When Si3Ge(112) [diamond structure (110)] deposited on ZnSiAs2(110) is calculated with r2SCAN+rVV10 with HSE06 band edges, the VBO (film − the substrate) is 0.304 eV and the CBO (film − the substrate) is -0.565 eV. When SiGe(110) deposited on CuInS2(110) is calculated with r2SCAN+rVV10 with HSE06 band edges, the VBO (film − the substrate) is 0.924 eV and the CBO (film − the substrate) is 0.744 eV. We ran r2SCAN+rVV10 with HSE06 band edges on Ca2Ge(001) deposited on Ba2PCl(01-12), fit 2 and found that its VBO (film − the substrate) is 2.07 eV and its CBO (film − the substrate) is 0.950 eV. We ran r2SCAN+rVV10 with HSE06 band edges on Fd-3m Si(110) on P63/mmc YSF(0001), fit 2 and found that its VBO (film − the substrate) is 1.58 eV and its CBO (film − the substrate) is -0.838 eV. When GaS(0001) deposited on hexagonal MoTe2(0001) is calculated with r2SCAN+rVV10 with HSE06 band edges, the VBO (film − the substrate) is -0.976 eV and the CBO (film − the substrate) is 0.0927 eV. When BAs(111)B deposited on hexagonal MoTe2(0001) is calculated with r2SCAN+rVV10 with HSE06 band edges, the VBO (film − the substrate) is 0.0608 eV and the CBO (film − the substrate) is 0.607 eV. When Fd-3m Ca2Ta2O7(110) on Fm-3m HfO2(110) is calculated with r2SCAN+rVV10 with HSE06 band edges, the VBO (film − the substrate) is 0.691 eV and the CBO (film − the substrate) is -1.03 eV. When CaI2(0001) deposited on GaSb(111)A is calculated with r2SCAN+rVV10 with HSE06 band edges, the VBO (film − the substrate) is -3.02 eV and the CBO (film − the substrate) is 0.644 eV. When F-43m GaP(110) on Fm-3m LaN(100) is calculated with r2SCAN+rVV10 with HSE06 band edges, the VBO (film − the substrate) is -0.0213 eV and the CBO (film − the substrate) is 1.55 eV. We ran r2SCAN+rVV10 with HSE06 band edges on cubic GeTe(110) deposited on Ba3SiO5(112) and found that its VBO (film − the substrate) is 0.789 eV and its CBO (film − the substrate) is -3.87 eV. When SrTiO3(100) deposited on MgAl2O4(100), fit 2 is calculated with r2SCAN+rVV10 with HSE06 band edges, the VBO (film − the substrate) is 0.744 eV and the CBO (film − the substrate) is -3.19 eV. We ran r2SCAN+rVV10 with HSE06 band edges on ZrSe3(101) deposited on Cu2CdSiTe4(103) and found that its VBO (film − the substrate) is -0.370 eV and its CBO (film − the substrate) is -0.563 eV. We ran r2SCAN+rVV10 with HSE06 band edges on CaCd2P2(10-11) deposited on La2O2Se(01-11) and found that its VBO (film − the substrate) is 1.38 eV and its CBO (film − the substrate) is -0.268 eV. When Sr2Si(001) deposited on CdP2(100) is calculated with r2SCAN+rVV10 with HSE06 band edges, the VBO (film − the substrate) is 0.799 eV and the CBO (film − the substrate) is -0.527 eV. When R-3c NdAlO3(11-20) on I-42d CuGaS2(110) is calculated with r2SCAN+rVV10 with HSE06 band edges (remark: 4f levels left out), the VBO (film − the substrate) is -3.00 eV and the CBO (film − the substrate) is 0.496 eV. We ran r2SCAN+rVV10 with HSE06 band edges on SiGe(110) deposited on Ca3WO6(010) and found that its VBO (film − the substrate) is 4.26 eV and its CBO (film − the substrate) is 0.644 eV.